Simulation summary

formula  method  remark  adatom adsorption energy E_ads (gas-phase atom as zero, negative if bound) [eV]
lone Cu adatom on Cu(111) capped with one pseudomorphic Ir monolayer  PBEsol  the same calculation in r2SCAN+rVV10 missed its lab check on metal adatoms; probably depends on the cell's size; the added element's arrangement is assumed  -3.358
a single Co adatom on Ru(0001) under 1.5% of biaxial tension  RPBE  the same calculation in r2SCAN+rVV10 missed its lab check on metal adatoms  -3.614
single Al_ad on bare, dimerized Si(100) (buckled, p(2×2))  PBEsol  the same calculation in r2SCAN+rVV10 missed its lab check on metal adatoms  -3.363
single Cu adatom on the W(110) surface whose outermost layer is one-quarter Pt  PBEsol  the same calculation in r2SCAN+rVV10 missed its lab check on metal adatoms; the added element's arrangement is assumed  -3.833
isolated Mo adatom on one Ru layer pseudomorphic with Ir(111)  RPBE  the same calculation in r2SCAN+rVV10 missed its lab check on metal adatoms; the added element's arrangement is assumed  -5.283
one Rh adatom on Rh(111) with substitutional Ti at x = 0.25 in the first atomic layer  r2SCAN+rVV10  this method missed its lab check on metal adatoms; the program warned about an electronic state; the slab's magnetism may be an artefact; the added element's arrangement is assumed  -4.845
a single W adatom on Mo(110) with In in a quarter of its top layer  PBEsol  the same calculation in r2SCAN+rVV10 missed its lab check on metal adatoms; the added element's arrangement is assumed  -7.045
a single Y adatom on monolayer MoS2  r2SCAN+rVV10  this method missed its lab check on metal adatoms  -2.577
single O adatom on the Pt(111) surface  r2SCAN+rVV10  not checked against measurements; the program warned about an electronic state  -4.205
a single F adatom on bare TiN(100)  r2SCAN+rVV10  not checked against measurements; the program warned about an electronic state  -5.539
single Ti adatom on the Ag(111) surface  RPBE  the same calculation in r2SCAN+rVV10 missed its lab check on metal adatoms  -2.150
isolated Ti adatom on the bare AlN(10-10) surface  r2SCAN+rVV10  this method missed its lab check on metal adatoms; the adatom is metastable, as it's lower once it enters or rearranges the surface  -3.651
single Ni adatom on the Ti(0001) surface  RPBE  the same calculation in r2SCAN+rVV10 missed its lab check on metal adatoms  -4.387